LaYRe4Si2C2 [Amm2] was studied in PET-OMat-S (machine-learned potential) (remark: doubtful: the cell and its end members may not have kept one structure), where its mixing energy relative to YRe2SiC and LaRe2SiC in the Cmcm structure equals -0.454 meV/atom.